With HSE06, we obtain for TlSbTe2 [R-3m] a computed direct gap Eg,dir of 0.397 eV. Calculations on iodine-site selenium (SeI) in a sheet of In₂SbI (25% Se) with revTPSS (remark: doubtful: the moment doesn't fit the electron count, so bands are partly filled on this k-mesh) yield a total spin moment per cell of 0.556 Bohr magnetons and a largest single-site spin moment (m_max) of 0.058 Bohr magnetons. With HSEsol, we obtain for a neutral V vacancy (11-fold site) in TiV3O8 [Cm] (36-atom cell) a total spin moment per cell of 4 Bohr magnetons and a largest single-site spin moment (m_max) of 1.054 Bohr magnetons. Calculations on the (110) surface of triiron aluminide (Fe₃Al) [Fm-3m] (6.1 Å film) with LDA yield a net magnetic moment μ of 1.7 μB per atom.